Calculated properties

crystal, theory, bulk modulus K [GPa]
arsenopyrite-type RuSbS, DFT (r2SCAN), 143